Relaxed structures from a DFT study of an adlayer of Cp on Al/Cu-terminated η2-CuAl(001) (axes b < c < a)

They can include metastable forms and reference structures, such as a clean host or a free molecule. Learned potentials proposed many of the starting structures, and made any amorphous part.

A slab (Al72C20Cu66H20), relaxed in rev-vdW-DF2 with the first 96 atoms held:
178
Lattice="12.7364 0 0 -3.9308 11.6078 0 0 0 30" pbc="T T F"
Al 2.988 1.012 6
Al 9.356 1.012 6
Cu 0.957 2.48 6.026
Cu 7.325 2.48 6.026
Al 1.677 4.881 6
Al 8.045 4.881 6
Cu -0.354 6.35 6.026
Cu 6.015 6.35 6.026
Al 0.367 8.75 6
Al 6.735 8.75 6
Cu -1.664 10.219 6.026
Cu 4.704 10.219 6.026
Al 0.236 0.08 6.053
Al 6.604 0.08 6.053
Al -1.074 3.949 6.053
Al 5.294 3.949 6.053
Al -2.385 7.819 6.053
Al 3.984 7.819 6.053
Cu 3.058 3.192 7.314
Cu 9.426 3.192 7.314
Cu 1.748 7.061 7.314
Cu 8.116 7.061 7.314
Cu 0.438 10.931 7.314
Cu 6.806 10.931 7.314
Cu 5.284 1.789 7.399
Cu 11.652 1.789 7.399
Cu 3.973 5.659 7.399
Cu 10.341 5.659 7.399
Cu 2.663 9.528 7.399
Cu 9.031 9.528 7.399
Al 0.909 2.464 8.638
Al 7.277 2.464 8.638
Al -0.401 6.334 8.638
Al 5.967 6.334 8.638
Al -1.711 10.203 8.638
Al 4.657 10.203 8.638
Al 3.487 1.181 8.86
Al 9.855 1.181 8.86
Al 2.177 5.05 8.86
Al 8.545 5.05 8.86
Al 0.866 8.919 8.86
Al 7.235 8.919 8.86
Al 4.754 3.767 9.083
Al 11.123 3.767 9.083
Al 3.444 7.636 9.083
Al 9.812 7.636 9.083
Al 2.134 11.505 9.083
Al 8.502 11.505 9.083
Cu 1.69 0.572 10.321
Cu 8.059 0.572 10.321
Cu 0.38 4.442 10.321
Cu 6.748 4.442 10.321
Cu -0.93 8.311 10.321
Cu 5.438 8.311 10.321
Cu 2.605 3.039 10.406
Cu 8.974 3.039 10.406
Cu 1.295 6.908 10.406
Cu 7.663 6.908 10.406
Cu -0.015 10.777 10.406
Cu 6.353 10.777 10.406
Al 3.986 1.35 11.72
Al 10.354 1.35 11.72
Al 0.37 2.282 11.668
Al 6.738 2.282 11.668
Cu 4.707 3.75 11.694
Cu 11.075 3.75 11.694
Al 2.676 5.219 11.72
Al 9.044 5.219 11.72
Al -0.941 6.151 11.668
Al 5.427 6.151 11.668
Cu 3.397 7.62 11.694
Cu 9.765 7.62 11.694
Al 1.366 9.088 11.72
Al 7.734 9.088 11.72
Al -2.251 10.02 11.668
Al 4.117 10.02 11.668
Cu 2.086 11.489 11.694
Cu 8.455 11.489 11.694
Cu 1.75 0.593 12.982
Cu 8.119 0.593 12.982
Cu 0.44 4.462 12.982
Cu 6.808 4.462 12.982
Cu -0.87 8.331 12.982
Cu 5.498 8.331 12.982
Cu 2.666 3.059 13.067
Cu 9.034 3.059 13.067
Cu 1.355 6.928 13.067
Cu 7.723 6.928 13.067
Cu 0.045 10.798 13.067
Cu 6.413 10.798 13.067
Al 4.659 3.734 14.305
Al 11.028 3.734 14.305
Al 3.349 7.604 14.305
Al 9.717 7.604 14.305
Al 2.039 11.473 14.305
Al 8.407 11.473 14.305
Al -0.489 6.3 14.52
Al 0.888 2.438 14.599
Al 7.24 2.462 14.588
Al 5.987 6.294 14.611
Al -1.724 10.22 14.589
Al 4.632 10.226 14.588
Al 3.46 1.169 14.712
Al 9.812 1.183 14.725
Al 2.117 5.064 14.738
Al 0.847 8.881 14.72
Al 7.231 8.919 14.682
Al 8.522 5.025 14.753
Cu 5.431 1.823 16.044
Cu 11.779 1.87 16.043
Cu 4.116 5.725 16.012
Cu 5.056 8.168 15.972
Cu 2.825 9.596 16.042
Cu 9.226 9.556 16.04
Cu -0.063 4.288 16.127
Cu 10.514 5.689 16.12
Cu -1.354 8.174 16.102
Cu 1.182 0.388 16.212
Cu 7.577 0.408 16.162
Cu 6.279 4.296 16.189
Al 3.964 3.49 17.141
Cu 7.146 8.787 17.136
Al 7.647 11.21 17.066
Cu 3.289 1.098 17.18
Cu 9.653 1.107 17.203
Cu 2.058 5.005 17.233
Al 0.16 6.546 17.201
Cu 0.771 8.939 17.199
Cu 8.371 5.039 17.253
Al 10.402 3.494 17.403
Al 9.239 7.411 17.441
Al 1.473 11.338 17.446
Al 1.173 2.564 17.533
Al 7.574 2.589 17.499
Al 2.942 7.464 17.487
Al 4.965 10.191 17.522
Al -1.343 10.284 17.521
Al 6.228 6.475 17.573
C 3.981 7.813 19.215
C 5.233 6.947 19.408
C 4.485 9.254 19.387
H 8.775 9.548 19.543
C 0.452 2.481 19.613
C -0.461 3.593 19.649
H -0.164 4.636 19.571
C -2.981 9.084 19.633
C 5.674 0.364 19.705
H 7.909 0.478 19.705
C 6.95 0.99 19.703
C 6.77 2.395 19.703
C 9.996 7.694 19.715
C -1.729 9.768 19.705
C 5.353 2.642 19.838
C 10.972 3.105 19.8
H 3.757 9.938 19.846
C -0.35 1.3 19.883
C 4.697 1.421 19.858
H 5.054 5.958 19.857
H 9.234 6.937 19.913
H 0.045 0.291 19.997
H 3.624 1.272 19.97
C 11.061 1.672 19.977
H 1.481 2.589 19.978
H 7.546 3.117 19.966
H 4.893 3.624 19.953
H 10.096 3.719 20.016
C -1.331 7.516 19.963
H 3.254 7.584 20.024
C -0.726 8.758 19.984
H -1.642 10.814 20.011
H 1.58 10.932 19.999
H -0.841 6.562 20.149
C 6.196 7.822 20.092
C 5.779 9.123 20.076
H 10.217 1.007 20.156
H 0.333 8.947 20.158
H 7.144 7.482 20.512
H 6.353 9.965 20.473

A slab (Al72C25Cu66H25), relaxed in rev-vdW-DF2 with the first 96 atoms held:
188
Lattice="12.7364 0 0 -3.9308 11.6078 0 0 0 30" pbc="T T F"
Al 2.988 1.012 6
Al 9.356 1.012 6
Cu 0.957 2.48 6.026
Cu 7.325 2.48 6.026
Al 1.677 4.881 6
Al 8.045 4.881 6
Cu -0.354 6.35 6.026
Cu 6.015 6.35 6.026
Al 0.367 8.75 6
Al 6.735 8.75 6
Cu -1.664 10.219 6.026
Cu 4.704 10.219 6.026
Al 0.236 0.08 6.053
Al 6.604 0.08 6.053
Al -1.074 3.949 6.053
Al 5.294 3.949 6.053
Al -2.385 7.819 6.053
Al 3.984 7.819 6.053
Cu 3.058 3.192 7.314
Cu 9.426 3.192 7.314
Cu 1.748 7.061 7.314
Cu 8.116 7.061 7.314
Cu 0.438 10.931 7.314
Cu 6.806 10.931 7.314
Cu 5.284 1.789 7.399
Cu 11.652 1.789 7.399
Cu 3.973 5.659 7.399
Cu 10.341 5.659 7.399
Cu 2.663 9.528 7.399
Cu 9.031 9.528 7.399
Al 0.909 2.464 8.638
Al 7.277 2.464 8.638
Al -0.401 6.334 8.638
Al 5.967 6.334 8.638
Al -1.711 10.203 8.638
Al 4.657 10.203 8.638
Al 3.487 1.181 8.86
Al 9.855 1.181 8.86
Al 2.177 5.05 8.86
Al 8.545 5.05 8.86
Al 0.866 8.919 8.86
Al 7.235 8.919 8.86
Al 4.754 3.767 9.083
Al 11.123 3.767 9.083
Al 3.444 7.636 9.083
Al 9.812 7.636 9.083
Al 2.134 11.505 9.083
Al 8.502 11.505 9.083
Cu 1.69 0.572 10.321
Cu 8.059 0.572 10.321
Cu 0.38 4.442 10.321
Cu 6.748 4.442 10.321
Cu -0.93 8.311 10.321
Cu 5.438 8.311 10.321
Cu 2.605 3.039 10.406
Cu 8.974 3.039 10.406
Cu 1.295 6.908 10.406
Cu 7.663 6.908 10.406
Cu -0.015 10.777 10.406
Cu 6.353 10.777 10.406
Al 3.986 1.35 11.72
Al 10.354 1.35 11.72
Al 0.37 2.282 11.668
Al 6.738 2.282 11.668
Cu 4.707 3.75 11.694
Cu 11.075 3.75 11.694
Al 2.676 5.219 11.72
Al 9.044 5.219 11.72
Al -0.941 6.151 11.668
Al 5.427 6.151 11.668
Cu 3.397 7.62 11.694
Cu 9.765 7.62 11.694
Al 1.366 9.088 11.72
Al 7.734 9.088 11.72
Al -2.251 10.02 11.668
Al 4.117 10.02 11.668
Cu 2.086 11.489 11.694
Cu 8.455 11.489 11.694
Cu 1.75 0.593 12.982
Cu 8.119 0.593 12.982
Cu 0.44 4.462 12.982
Cu 6.808 4.462 12.982
Cu -0.87 8.331 12.982
Cu 5.498 8.331 12.982
Cu 2.666 3.059 13.067
Cu 9.034 3.059 13.067
Cu 1.355 6.928 13.067
Cu 7.723 6.928 13.067
Cu 0.045 10.798 13.067
Cu 6.413 10.798 13.067
Al 4.659 3.734 14.305
Al 11.028 3.734 14.305
Al 3.349 7.604 14.305
Al 9.717 7.604 14.305
Al 2.039 11.473 14.305
Al 8.407 11.473 14.305
Al 5.897 6.285 14.523
Al -1.78 10.181 14.535
Al 7.244 2.447 14.618
Al 0.888 2.473 14.608
Al -0.395 6.323 14.618
Al 4.627 10.217 14.579
Al 9.807 1.166 14.735
Al 2.139 5.041 14.742
Al 8.484 5.063 14.701
Al 0.831 8.922 14.702
Al 7.227 8.891 14.738
Al 3.441 1.142 14.788
Cu 11.8 1.83 16.033
Cu 10.461 5.707 15.992
Cu 2.828 9.555 16.019
Cu 1.225 0.427 16.148
Cu 5.433 1.832 16.085
Cu 4.107 5.755 16.073
Cu -1.366 8.136 16.107
Cu 5.053 8.174 16.052
Cu 9.254 9.541 16.138
Cu 7.561 0.377 16.237
Cu 6.228 4.246 16.193
Cu -0.097 4.296 16.166
Al 10.238 3.45 17.03
Al 3.82 3.532 17.06
Al 7.748 11.211 17.13
Cu 9.698 1.026 17.22
Cu 8.351 4.965 17.152
Cu 1.93 5.187 17.241
Cu 0.771 8.71 17.157
Cu 7.163 8.811 17.237
Al 1.379 11.19 17.237
Cu 3.304 1.151 17.305
Al 6.425 6.481 17.261
Al 2.957 7.502 17.447
Al -1.258 10.301 17.361
Al 9.28 7.366 17.481
Al 4.987 10.209 17.512
Al 1.15 2.601 17.61
Al 7.611 2.559 17.594
Al -0.248 6.431 17.611
H -0.562 3.308 19.062
H -1.355 5.061 19.307
H 9.077 6.083 19.383
C 0.233 2.684 19.503
C -1.464 6.127 19.532
C 9.94 6.762 19.486
C 2.924 0.383 19.582
H 6.697 1.391 19.646
C 3.647 8.325 19.59
C 4.522 9.498 19.616
C -1.138 10.555 19.618
C 4.288 0.7 19.66
H 11.745 0.789 19.747
H 2.101 1.077 19.701
C 7.426 2.201 19.662
C 1.102 11.083 19.732
H 4.687 1.707 19.758
H 2.57 8.383 19.759
H -2.065 10.026 19.841
C 0.172 10.021 19.762
H 9.346 1.02 19.912
C 4.445 7.195 19.88
H 0.407 8.965 19.872
H 4.17 10.484 19.932
H 4.082 6.169 19.952
C 5.824 9.012 19.965
H 2.163 10.99 19.956
C 8.806 1.956 20.058
H 6.126 4.005 20.089
C 5.784 7.614 20.066
H 6.703 9.638 20.121
C -0.243 1.464 20.166
C 7.101 3.523 20.171
H 1.63 4.274 20.33
H 6.625 6.963 20.303
C 1.116 3.325 20.488
C 9.929 7.729 20.539
C -0.764 6.731 20.606
C 9.296 3.094 20.677
C 8.241 4.058 20.751
H 9.084 8.373 20.786
H 0.247 6.466 20.921
H 10.308 3.225 21.058
H 8.324 5.042 21.212
C -1.57 7.727 21.189
C 0.358 1.363 21.396
C 1.211 2.512 21.591
H -1.271 8.399 21.991
H 0.229 0.55 22.11
H 1.837 2.687 22.465

A slab (Al72C25Cu66H25), relaxed in rev-vdW-DF2 with the first 96 atoms held:
188
Lattice="12.7364 0 0 -3.9308 11.6078 0 0 0 30" pbc="T T F"
Al 2.988 1.012 6
Al 9.356 1.012 6
Cu 0.957 2.48 6.026
Cu 7.325 2.48 6.026
Al 1.677 4.881 6
Al 8.045 4.881 6
Cu -0.354 6.35 6.026
Cu 6.015 6.35 6.026
Al 0.367 8.75 6
Al 6.735 8.75 6
Cu -1.664 10.219 6.026
Cu 4.704 10.219 6.026
Al 0.236 0.08 6.053
Al 6.604 0.08 6.053
Al -1.074 3.949 6.053
Al 5.294 3.949 6.053
Al -2.385 7.819 6.053
Al 3.984 7.819 6.053
Cu 3.058 3.192 7.314
Cu 9.426 3.192 7.314
Cu 1.748 7.061 7.314
Cu 8.116 7.061 7.314
Cu 0.438 10.931 7.314
Cu 6.806 10.931 7.314
Cu 5.284 1.789 7.399
Cu 11.652 1.789 7.399
Cu 3.973 5.659 7.399
Cu 10.341 5.659 7.399
Cu 2.663 9.528 7.399
Cu 9.031 9.528 7.399
Al 0.909 2.464 8.638
Al 7.277 2.464 8.638
Al -0.401 6.334 8.638
Al 5.967 6.334 8.638
Al -1.711 10.203 8.638
Al 4.657 10.203 8.638
Al 3.487 1.181 8.86
Al 9.855 1.181 8.86
Al 2.177 5.05 8.86
Al 8.545 5.05 8.86
Al 0.866 8.919 8.86
Al 7.235 8.919 8.86
Al 4.754 3.767 9.083
Al 11.123 3.767 9.083
Al 3.444 7.636 9.083
Al 9.812 7.636 9.083
Al 2.134 11.505 9.083
Al 8.502 11.505 9.083
Cu 1.69 0.572 10.321
Cu 8.059 0.572 10.321
Cu 0.38 4.442 10.321
Cu 6.748 4.442 10.321
Cu -0.93 8.311 10.321
Cu 5.438 8.311 10.321
Cu 2.605 3.039 10.406
Cu 8.974 3.039 10.406
Cu 1.295 6.908 10.406
Cu 7.663 6.908 10.406
Cu -0.015 10.777 10.406
Cu 6.353 10.777 10.406
Al 3.986 1.35 11.72
Al 10.354 1.35 11.72
Al 0.37 2.282 11.668
Al 6.738 2.282 11.668
Cu 4.707 3.75 11.694
Cu 11.075 3.75 11.694
Al 2.676 5.219 11.72
Al 9.044 5.219 11.72
Al -0.941 6.151 11.668
Al 5.427 6.151 11.668
Cu 3.397 7.62 11.694
Cu 9.765 7.62 11.694
Al 1.366 9.088 11.72
Al 7.734 9.088 11.72
Al -2.251 10.02 11.668
Al 4.117 10.02 11.668
Cu 2.086 11.489 11.694
Cu 8.455 11.489 11.694
Cu 1.75 0.593 12.982
Cu 8.119 0.593 12.982
Cu 0.44 4.462 12.982
Cu 6.808 4.462 12.982
Cu -0.87 8.331 12.982
Cu 5.498 8.331 12.982
Cu 2.666 3.059 13.067
Cu 9.034 3.059 13.067
Cu 1.355 6.928 13.067
Cu 7.723 6.928 13.067
Cu 0.045 10.798 13.067
Cu 6.413 10.798 13.067
Al 4.659 3.734 14.305
Al 11.028 3.734 14.305
Al 3.349 7.604 14.305
Al 9.717 7.604 14.305
Al 2.039 11.473 14.305
Al 8.407 11.473 14.305
Al -1.78 10.161 14.527
Al 0.881 2.485 14.578
Al 7.223 2.451 14.558
Al -0.418 6.314 14.632
Al 5.944 6.332 14.601
Al 4.642 10.183 14.584
Al 3.479 1.154 14.732
Al 9.824 1.174 14.702
Al 2.137 5.029 14.731
Al 0.806 8.935 14.727
Al 7.198 8.913 14.741
Al 8.486 5.013 14.798
Cu 1.293 0.441 16.047
Cu 11.824 1.801 16.014
Cu 4.121 5.702 16.041
Cu 2.794 9.582 16.018
Cu 7.625 0.407 16.084
Cu 5.499 1.806 16.137
Cu 6.294 4.284 16.15
Cu 10.476 5.708 16.056
Cu 4.977 8.148 16.141
Cu 9.17 9.621 16.081
Cu -0.118 4.262 16.227
Cu -1.424 8.127 16.177
Al 10.314 3.423 17.108
Al 3.992 3.487 17.14
Al 2.609 7.347 17.101
Al 8.883 7.38 17.06
Cu 9.764 0.975 17.162
Cu 3.386 1.096 17.218
Cu 1.998 4.937 17.222
Cu 0.693 8.86 17.203
Cu 7.011 9.025 17.236
Cu 8.375 4.985 17.349
Al -1.274 10.361 17.273
Al 1.55 11.236 17.448
Al 1.249 2.503 17.484
Al 7.701 2.519 17.455
Al 4.848 10.277 17.506
Al 8.019 11.364 17.497
Al 6.215 6.443 17.6
Al -0.067 6.46 17.622
H 4.729 7.379 19.081
H -1.409 5.266 19.175
C 12.595 0.356 19.528
H 6.662 4.527 19.542
C -0.806 6.116 19.519
C 5.328 6.552 19.493
C 2.082 10.997 19.549
C 0.459 1.69 19.609
C 7.612 4.006 19.585
H 3.662 5.011 19.572
H -2.417 7.713 19.639
H 8.127 0.146 19.693
H -0.12 2.61 19.709
C 7.728 2.57 19.653
C 3.523 10.909 19.653
H 11.557 0.203 19.846
C 8.879 4.57 19.819
C 1.594 9.658 19.814
H 5.468 0.282 19.88
H 6.879 1.93 19.896
H 0.548 9.367 19.915
C 3.876 9.576 19.889
C -3.04 11.042 19.913
C 1.799 1.524 20.022
C 9.096 2.297 20.02
H 9.088 5.628 19.951
C 2.679 8.801 19.973
H -3.171 9.963 20
C 9.79 3.501 20.091
C 4.535 5.45 20.057
C -1.518 7.269 20.072
H 4.883 9.218 20.102
C 2.07 0.139 20.162
H 9.528 1.322 20.236
H 2.51 2.331 20.204
H 2.617 7.737 20.195
H 10.826 3.619 20.402
H 1.007 5.04 20.371
H -0.904 11.313 20.449
C 0.288 5.856 20.46
H 7.016 7.71 20.484
C 6.278 6.91 20.555
C -0.858 7.695 21.201
C 5.02 5.152 21.309
C 0.264 6.821 21.438
C 6.107 6.049 21.612
H -1.127 8.553 21.818
H 4.651 4.368 21.97
H 0.979 6.925 22.254
H 6.705 6.025 22.522

A slab (Al72C25Cu66H25), relaxed in rev-vdW-DF2 with the first 96 atoms held:
188
Lattice="12.7364 0 0 -3.9308 11.6078 0 0 0 30" pbc="T T F"
Al 2.988 1.012 6
Al 9.356 1.012 6
Cu 0.957 2.48 6.026
Cu 7.325 2.48 6.026
Al 1.677 4.881 6
Al 8.045 4.881 6
Cu -0.354 6.35 6.026
Cu 6.015 6.35 6.026
Al 0.367 8.75 6
Al 6.735 8.75 6
Cu -1.664 10.219 6.026
Cu 4.704 10.219 6.026
Al 0.236 0.08 6.053
Al 6.604 0.08 6.053
Al -1.074 3.949 6.053
Al 5.294 3.949 6.053
Al -2.385 7.819 6.053
Al 3.984 7.819 6.053
Cu 3.058 3.192 7.314
Cu 9.426 3.192 7.314
Cu 1.748 7.061 7.314
Cu 8.116 7.061 7.314
Cu 0.438 10.931 7.314
Cu 6.806 10.931 7.314
Cu 5.284 1.789 7.399
Cu 11.652 1.789 7.399
Cu 3.973 5.659 7.399
Cu 10.341 5.659 7.399
Cu 2.663 9.528 7.399
Cu 9.031 9.528 7.399
Al 0.909 2.464 8.638
Al 7.277 2.464 8.638
Al -0.401 6.334 8.638
Al 5.967 6.334 8.638
Al -1.711 10.203 8.638
Al 4.657 10.203 8.638
Al 3.487 1.181 8.86
Al 9.855 1.181 8.86
Al 2.177 5.05 8.86
Al 8.545 5.05 8.86
Al 0.866 8.919 8.86
Al 7.235 8.919 8.86
Al 4.754 3.767 9.083
Al 11.123 3.767 9.083
Al 3.444 7.636 9.083
Al 9.812 7.636 9.083
Al 2.134 11.505 9.083
Al 8.502 11.505 9.083
Cu 1.69 0.572 10.321
Cu 8.059 0.572 10.321
Cu 0.38 4.442 10.321
Cu 6.748 4.442 10.321
Cu -0.93 8.311 10.321
Cu 5.438 8.311 10.321
Cu 2.605 3.039 10.406
Cu 8.974 3.039 10.406
Cu 1.295 6.908 10.406
Cu 7.663 6.908 10.406
Cu -0.015 10.777 10.406
Cu 6.353 10.777 10.406
Al 3.986 1.35 11.72
Al 10.354 1.35 11.72
Al 0.37 2.282 11.668
Al 6.738 2.282 11.668
Cu 4.707 3.75 11.694
Cu 11.075 3.75 11.694
Al 2.676 5.219 11.72
Al 9.044 5.219 11.72
Al -0.941 6.151 11.668
Al 5.427 6.151 11.668
Cu 3.397 7.62 11.694
Cu 9.765 7.62 11.694
Al 1.366 9.088 11.72
Al 7.734 9.088 11.72
Al -2.251 10.02 11.668
Al 4.117 10.02 11.668
Cu 2.086 11.489 11.694
Cu 8.455 11.489 11.694
Cu 1.75 0.593 12.982
Cu 8.119 0.593 12.982
Cu 0.44 4.462 12.982
Cu 6.808 4.462 12.982
Cu -0.87 8.331 12.982
Cu 5.498 8.331 12.982
Cu 2.666 3.059 13.067
Cu 9.034 3.059 13.067
Cu 1.355 6.928 13.067
Cu 7.723 6.928 13.067
Cu 0.045 10.798 13.067
Cu 6.413 10.798 13.067
Al 4.659 3.734 14.305
Al 11.028 3.734 14.305
Al 3.349 7.604 14.305
Al 9.717 7.604 14.305
Al 2.039 11.473 14.305
Al 8.407 11.473 14.305
Al 7.185 2.435 14.538
Al -0.499 6.3 14.492
Al 0.879 2.437 14.584
Al 5.985 6.285 14.606
Al -1.723 10.228 14.573
Al 4.623 10.227 14.572
Al 3.477 1.178 14.725
Al 8.524 5 14.737
Al 0.852 8.887 14.702
Al 7.236 8.924 14.655
Al 9.788 1.2 14.81
Al 2.088 5.061 14.802
Cu 5.061 8.169 15.938
Cu 4.109 5.731 16.013
Cu 2.825 9.61 16.033
Cu 9.231 9.551 16.01
Cu 5.486 1.773 16.148
Cu 11.819 1.877 16.085
Cu 10.507 5.726 16.076
Cu -1.354 8.188 16.069
Cu 1.214 0.393 16.203
Cu 7.621 0.394 16.197
Cu -0.068 4.284 16.162
Cu 6.244 4.286 16.212
Al 7.679 11.187 17.018
Al 3.965 3.467 17.132
Cu 7.152 8.763 17.084
Cu 3.366 1.02 17.181
Cu 8.345 5.12 17.197
Al 0.137 6.569 17.154
Cu 0.765 8.937 17.165
Cu 9.719 1.108 17.33
Al 7.759 2.656 17.289
Cu 2.07 5.058 17.336
Al 10.433 3.58 17.378
Al 9.266 7.446 17.446
Al 1.323 2.564 17.489
Al 2.966 7.523 17.471
Al 5.017 10.195 17.477
Al -1.354 10.262 17.492
Al 6.199 6.486 17.553
Al 1.626 11.271 17.676
C 4.041 7.866 19.186
C 4.636 9.268 19.338
C 5.237 6.937 19.417
H 0.279 4.827 19.493
H 8.826 9.81 19.517
C 10.482 3.421 19.619
C 1.16 4.207 19.627
C 9.77 7.782 19.585
C -3.008 9.21 19.608
H 0.405 11.179 19.593
H 10.989 1.222 19.708
C 10.228 1.999 19.668
C 1.195 2.758 19.666
H -1.291 3.871 19.841
C 9.226 4.067 19.847
H 5.012 5.938 19.818
C -1.698 9.694 19.795
H 3.946 10.019 19.756
C 1.476 11.381 19.77
C 8.849 1.806 19.855
H 5.315 2.023 19.874
H 0.326 2.135 19.887
C 8.229 3.09 19.949
C 2.441 4.694 19.907
H 8.898 7.184 19.855
C -1.605 7.404 19.904
H 8.345 0.851 19.979
H 9.083 5.139 19.951
H 2.707 5.743 20.01
H -1.258 6.381 20.045
H 3.309 7.717 20.014
C -0.844 8.547 20.024
C 2.535 2.413 20.075
H 7.177 3.278 20.148
C 6.21 7.752 20.149
C 5.887 9.078 20.077
H -1.471 10.719 20.094
C 3.286 3.579 20.189
H 0.218 8.592 20.241
H 2.899 1.406 20.263
C 5.627 1.103 20.359
H 4.326 3.647 20.501
H 6.48 9.894 20.498
H 7.09 7.351 20.654
H 2.022 9.367 20.692
C 2.046 10.452 20.763
C 6.285 0.97 21.551
C 2.571 11.172 21.803
H 6.62 1.778 22.2
H 3.071 10.759 22.678

A slab (Al72C25Cu66H25), relaxed in rev-vdW-DF2 with the first 96 atoms held:
188
Lattice="12.7364 0 0 -3.9308 11.6078 0 0 0 30" pbc="T T F"
Al 2.988 1.012 6
Al 9.356 1.012 6
Cu 0.957 2.48 6.026
Cu 7.325 2.48 6.026
Al 1.677 4.881 6
Al 8.045 4.881 6
Cu -0.354 6.35 6.026
Cu 6.015 6.35 6.026
Al 0.367 8.75 6
Al 6.735 8.75 6
Cu -1.664 10.219 6.026
Cu 4.704 10.219 6.026
Al 0.236 0.08 6.053
Al 6.604 0.08 6.053
Al -1.074 3.949 6.053
Al 5.294 3.949 6.053
Al -2.385 7.819 6.053
Al 3.984 7.819 6.053
Cu 3.058 3.192 7.314
Cu 9.426 3.192 7.314
Cu 1.748 7.061 7.314
Cu 8.116 7.061 7.314
Cu 0.438 10.931 7.314
Cu 6.806 10.931 7.314
Cu 5.284 1.789 7.399
Cu 11.652 1.789 7.399
Cu 3.973 5.659 7.399
Cu 10.341 5.659 7.399
Cu 2.663 9.528 7.399
Cu 9.031 9.528 7.399
Al 0.909 2.464 8.638
Al 7.277 2.464 8.638
Al -0.401 6.334 8.638
Al 5.967 6.334 8.638
Al -1.711 10.203 8.638
Al 4.657 10.203 8.638
Al 3.487 1.181 8.86
Al 9.855 1.181 8.86
Al 2.177 5.05 8.86
Al 8.545 5.05 8.86
Al 0.866 8.919 8.86
Al 7.235 8.919 8.86
Al 4.754 3.767 9.083
Al 11.123 3.767 9.083
Al 3.444 7.636 9.083
Al 9.812 7.636 9.083
Al 2.134 11.505 9.083
Al 8.502 11.505 9.083
Cu 1.69 0.572 10.321
Cu 8.059 0.572 10.321
Cu 0.38 4.442 10.321
Cu 6.748 4.442 10.321
Cu -0.93 8.311 10.321
Cu 5.438 8.311 10.321
Cu 2.605 3.039 10.406
Cu 8.974 3.039 10.406
Cu 1.295 6.908 10.406
Cu 7.663 6.908 10.406
Cu -0.015 10.777 10.406
Cu 6.353 10.777 10.406
Al 3.986 1.35 11.72
Al 10.354 1.35 11.72
Al 0.37 2.282 11.668
Al 6.738 2.282 11.668
Cu 4.707 3.75 11.694
Cu 11.075 3.75 11.694
Al 2.676 5.219 11.72
Al 9.044 5.219 11.72
Al -0.941 6.151 11.668
Al 5.427 6.151 11.668
Cu 3.397 7.62 11.694
Cu 9.765 7.62 11.694
Al 1.366 9.088 11.72
Al 7.734 9.088 11.72
Al -2.251 10.02 11.668
Al 4.117 10.02 11.668
Cu 2.086 11.489 11.694
Cu 8.455 11.489 11.694
Cu 1.75 0.593 12.982
Cu 8.119 0.593 12.982
Cu 0.44 4.462 12.982
Cu 6.808 4.462 12.982
Cu -0.87 8.331 12.982
Cu 5.498 8.331 12.982
Cu 2.666 3.059 13.067
Cu 9.034 3.059 13.067
Cu 1.355 6.928 13.067
Cu 7.723 6.928 13.067
Cu 0.045 10.798 13.067
Cu 6.413 10.798 13.067
Al 4.659 3.734 14.305
Al 11.028 3.734 14.305
Al 3.349 7.604 14.305
Al 9.717 7.604 14.305
Al 2.039 11.473 14.305
Al 8.407 11.473 14.305
Al 5.897 6.292 14.526
Al 7.261 2.444 14.632
Al 0.886 2.463 14.601
Al -0.416 6.313 14.585
Al -1.767 10.189 14.557
Al 4.63 10.226 14.581
Al 9.815 1.161 14.731
Al 2.139 5.043 14.741
Al 8.484 5.066 14.726
Al 0.834 8.913 14.702
Al 7.227 8.892 14.731
Al 3.428 1.143 14.797
Cu 11.799 1.833 16.041
Cu 10.472 5.712 16.017
Cu 5.04 8.181 16.046
Cu 2.834 9.542 16.012
Cu 1.235 0.415 16.15
Cu 5.418 1.839 16.056
Cu -0.08 4.279 16.142
Cu 4.112 5.752 16.081
Cu -1.364 8.145 16.085
Cu 9.246 9.545 16.137
Cu 7.559 0.393 16.231
Cu 6.255 4.258 16.174
Al 3.823 3.511 17.057
Al 10.287 3.478 17.101
Al 1.326 11.162 17.112
Al 7.735 11.225 17.138
Cu 9.674 1.069 17.223
Cu 8.371 4.99 17.201
Cu 1.953 5.159 17.238
Cu 0.774 8.714 17.162
Cu 7.132 8.835 17.217
Cu 3.317 1.115 17.346
Al 6.405 6.492 17.27
Al 9.227 7.366 17.445
Al -0.211 6.408 17.506
Al 2.96 7.498 17.49
Al 4.99 10.24 17.494
Al -1.289 10.258 17.454
Al 1.156 2.572 17.601
Al 7.608 2.592 17.623
H -0.331 3.503 19.083
H 6.269 1.407 19.185
H 1.613 0.66 19.545
C 6.86 2.269 19.521
C 0.27 2.677 19.494
C 9.754 7.119 19.549
C 3.611 8.141 19.532
C 2.561 0.134 19.587
H 11.344 1.132 19.573
H 5.231 3.851 19.612
C 4.259 9.453 19.601
C -1.542 7.036 19.654
H -0.872 7.884 19.695
C -1.26 10.306 19.654
H 3.711 10.388 19.74
C 3.832 0.692 19.815
C 9.271 5.776 19.807
H 2.56 8.025 19.823
H 4.045 1.75 19.946
H 8.227 5.479 19.907
C -1.182 5.704 19.884
C 4.604 7.182 19.913
H 9.204 8.008 19.881
H -2.112 9.669 19.897
C 10.36 4.923 19.964
H 4.434 6.109 20
C 5.595 9.235 20.017
C 0.108 10.027 20.014
C -0.52 1.573 20.057
C 6.131 3.419 20.057
H -0.174 5.35 20.098
C 0.809 11.226 20.081
H 10.303 3.859 20.185
C 5.813 7.844 20.157
H 0.535 9.049 20.23
H 6.336 10.014 20.196
H 8.679 1.224 20.4
H 6.753 7.373 20.441
H 1.848 11.338 20.385
C 7.949 2.031 20.474
H 1.957 3.838 20.484
C 1.22 3.036 20.555
C 6.775 3.863 21.188
C -0.033 1.275 21.309
C 7.905 3.004 21.444
C 1.053 2.173 21.612
H 6.492 4.724 21.794
H 12.337 0.489 21.969
H 8.612 3.123 22.264
H 1.652 2.15 22.521
